At the PBE+D3(BJ) level, SnZrNb2S8 (No. 156) (+1.6% equibiaxial strain in (0001)) shows a lattice constant a of 3.550 Å, a lattice parameter c of 22.78 Å, a crystallographic density Dx of 4.356 g/cm³, a mean NN distance of 2.529 Å, a shortest Zr–neighbor distance in the first coordination shell of 2.540 Å and a first-shell Zr bond distance (max.) of 2.541 Å.

At the GFN1-xTB (tight binding) level, W4Se7Te (P3m1) (-1.5% biaxial strain in the (0001) plane) shows a hole conductivity effective mass (directional harmonic mean) of 0.694 m_0, an E(ε) − E(0) of 5.495 meV per atom and an average in-plane stress (tensile positive) of -3.217 GPa.

At the PBEsol level, CoNi (Imma) shows a density of states within about 0.4 eV of the Fermi energy of 1.187 states/eV per atom, a spin polarization near the Fermi level of -67.90 %, a highest spin moment of any atom of 1.634 Bohr magnetons and a ΔE vs. R-3m order of -0.512 meV per atom. Experiment gives CoNi (Fm-3m) an ordered moment of 1.8 μB (for Co, neutron diffraction).

At the r²SCAN+rVV10 level, Ge4SSe2Te (Pm) (+2% biaxial strain in the (001) plane, other dimensions held) shows a conduction-band effective mass of 0.23 m_0.